Simulation summary

We ran PBEsol on r²SCAN+rVV10 geometries on a perovskite cell of 8 CaTiO3 units with co-substitution of 4 Ca by Bi and 4 Ti by Sc (monoclinic Cc, single special quasirandom structure at zero stress, pseudocubic axes a ≤ b ≤ c) (remark: not checked against measurements) and found that its a-axis Born effective charge averaged over the Ti atoms is 5.72 e, its mean Born effective charge Z*_bb of Ti is 5.72 e, its mean Born effective charge Z*_cc of Ti is 5.77 e, its a-axis Born effective charge averaged over the Sc atoms is 4.25 e, its mean Born effective charge Z*_bb of Sc is 4.25 e and its mean Born effective charge Z*_cc of Sc is 4.16 e.
When a rutile TiO2 supercell (16 formula units) with 1 Mg and 2 Sb substituting for Ti atoms (space group Cm, lowest-energy configuration sampled, fully relaxed at zero pressure, a ≤ b in the parent rutile frame) is calculated with PBEsol on r²SCAN+rVV10 geometries (remark: not checked against measurements; the rutile cell can't hold a distortion that may lower it; its symmetry isn't settled), the a-axis Born effective charge averaged over the Ti atoms is 5.90 e, the mean Born effective charge Z*_bb of Ti is 5.90 e, the mean Born effective charge Z*_cc of Ti is 7.39 e, the a-axis Born effective charge averaged over the Sb atoms is 5.70 e, the mean Born effective charge Z*_bb of Sb is 5.70 e and the mean Born effective charge Z*_cc of Sb is 5.32 e.